Simulation summary

According to optB88-vdW, Ti<sub>3</sub>Mo<sub>2</sub>Cu (space group P4/mmm, no. 123) has a formation enthalpy of -0.1 eV/atom. According to MS0, InGa<sub>2</sub>AsSb<sub>2</sub> (space group P3m1, no. 156) has a volume of 29 A^3/atom.